Calculated properties

formula; case; functional; remark; result
(112) slab of tetragonal WSi₂ with one S atom substituted at the W site 1.2 Å below its Si-terminated surface; S relaxes off the site; r2SCAN+rVV10 on rescaled rev-vdW-DF2 geometries; "the same calculation in rev-vdW-DF2 missed its lab check on pure metals; metastable, as the impurity lies over 1 eV lower away from the site"; "substitution energy (S taken from gaseous H2S minus H2, W returned to solid W) 2.60 eV; segregation energy (from the like site 5.1 Å deep, negative if this site is favored) -2.14 eV"
one Mg atom filling a single Si vacancy 0.6 Å beneath the Co/Si-terminated (100) facet of CoSi; -; rev-vdW-DF2; "this method missed its lab check on pure metals; the clean slab may be magnetic"; substitution energy (Mg taken from solid Mg, Si returned to solid Si) 0.93 eV